ωB97M-V/C-PCM//B3LYP-D4 run on aqueous-phase rupture of the Si–O linkage in Si(OH)F₂-OSi(OH)₃, a cluster mimicking SiO₂, by HF₂⁻ in the presence of NH₄⁺, 3 further explicit waters, etchant at 1 mol/L, its parts already together, a second alternative to the lowest path found, associative path (remark: this method missed its lab check) finished: Gibbs energy barrier at 25 °C (largest rise from the reactants or any minimum reached first) = 44.1 kJ/mol
LC-ωPBE-D3(BJ)/SMD//B3LYP-D4 run on Si nitride Si-N scission by H₃PO₄ (Si(NH₂)F₂-NHSiH₃ cluster, aqueous phase), extra explicit waters: 3, etchant: 1 M, mechanism: associative (remark: this method missed its lab check; probably overstates the barrier, as another protonated group would leave first; ωB97M-V's Si-N barriers are far below those from measured etch rates) finished: Gibbs energy barrier at 25 °C (largest rise from the reactants or any minimum reached first) = 45.8 kJ/mol, log10 of the Eyring rate per bond in s⁻¹ (25 °C, 1 mol/L of etchant) = 4.8
ωB97M-V/C-PCM//B3LYP-D4 run on Si-Br cleavage reaction between the HF₂⁻ anion and halogen-etched silicon in aqueous media (cluster model: SiH(SiH₃)₂-Br), extra explicit waters: 3, etchant: 1 M, mechanism: associative (remark: this method missed its lab check) finished: Gibbs energy barrier at 25 °C (largest rise from the reactants or any minimum reached first) = 75.6 kJ/mol, log10 of the Eyring rate per bond in s⁻¹ (25 °C, 1 mol/L of etchant) = -0.4
ωB97M-V/SMD//B3LYP-D4 run on the aqueous cleavage of the Si-N bond of Si(NHSiH3)2(OH)-NHSiH3 (a cluster model of silicon nitride) by water (helped by F⁻), 3 further explicit waters, etchant at 1 mol/L, associative path (remark: this method missed its lab check; ωB97M-V's Si-N barriers are far below those from measured etch rates) finished: Gibbs energy barrier at 25 °C (largest rise from the reactants or any minimum reached first) = 90.1 kJ/mol, log10 of the Eyring rate per bond in s⁻¹ (25 °C, 1 mol/L of etchant) = -3.0, log10 of the second-order Eyring rate constant per bond in L mol⁻¹ s⁻¹ (25 °C, dilute limit) = -3.0
ωB97M-V/SMD//B3LYP-D4 run on aqueous cleavage of the Si-O bond of Si(CH3)2-O in the ring Si(CH3)2O(SiH2O)2 (a cluster model of a low-k organosilicate) by OH⁻, extra explicit waters: 3, etchant: 1 M, mechanism: associative (remark: this method missed its lab check) finished: Gibbs energy barrier at 25 °C (largest rise from the reactants or any minimum reached first) = 58.6 kJ/mol, log10 of the Eyring rate per bond in s⁻¹ (25 °C, 1 mol/L of etchant) = 2.5, log10 of the second-order Eyring rate constant per bond in L mol⁻¹ s⁻¹ (25 °C, dilute limit) = 2.5
r2SCAN-D4/SMD//B3LYP-D4 run on splitting of the silicon–oxygen bond in Si(OH)₃-OH by the joint action of HF and the H₃O⁺ cation in water, 3 additional explicit water molecules, 1 M preassociated etchant, associative pathway (remark: this method missed its lab check) finished: Gibbs energy barrier at 25 °C (largest rise from the reactants or any minimum reached first) = 53.4 kJ/mol, log10 of the Eyring rate per bond in s⁻¹ (25 °C, 1 mol/L of preassociated etchant) = 3.4
ωB97M-V/SMD//B3LYP-D4 run on Si nitride Si-N scission by HF (Si(NH₂)₂F-NHSiH₃ cluster, aqueous phase), no further explicit waters, etchant at 1 mol/L, associative path (remark: this method missed its lab check; probably overstates the barrier, as another protonated group would leave first; ωB97M-V's Si-N barriers are far below those from measured etch rates) finished: Gibbs energy barrier at 25 °C (largest rise from the reactants or any minimum reached first, even off the path) = 126.1 kJ/mol, log10 of the Eyring rate per bond in s⁻¹ (25 °C, 1 mol/L of etchant) = -9.3, log10 of the second-order Eyring rate constant per bond in L mol⁻¹ s⁻¹ (25 °C, dilute limit) = 4.2
LC-ωPBE-D3(BJ)/SMD//B3LYP-D4 run on aqueous cleavage of the Si-O bond of Si(SiH3)3-OH (a cluster model of silicon) by F⁻, extra explicit waters: 3, etchant: 1 M, mechanism: associative (remark: this method missed its lab check) finished: Gibbs energy barrier at 25 °C (largest rise from the reactants or any minimum reached first) = 87.4 kJ/mol, log10 of the Eyring rate per bond in s⁻¹ (25 °C, 1 mol/L of etchant) = -2.5